First-principles data

harmonic transition-state theory on r2SCAN+rVV10//rev-vdW-DF2 predicts that *RhF6 → *RhF5 + *F on Rh(111) predosed with silicon to 9.9 atoms nm⁻² (1.01 nm² cell) (remark: the same calculation in rev-vdW-DF2 missed its lab check on clean surfaces' barriers; the slab's lower magnetic state isn't used; may be too fast, as any rise to the separated fragments isn't counted; further bonds break past the saddle) has a log10 of the reaction probability per collision from the gas (300 °C) of 0.0.